Calculated properties

| compound | symmetry | system | theory | surface energy [J/m2] |
|---|---|---|---|---|
| CdGe<sub>2</sub>P<sub>4</sub>Zn | I-4 | (102)-oriented surface | DFT-r2SCAN | 0.82 |
| RhCuB | Fdd2 | (111) surface | DFT-r2SCAN | 1.83 |
| C<sub>3</sub>W<sub>2</sub>Y<sub>2</sub> | C2/m | (001)-oriented surface | DFT-r2SCAN | 2.03 |
| C<sub>2</sub>Ta<sub>2</sub>Zr | Immm | (105)-oriented surface | DFT-r2SCAN | 2.51 |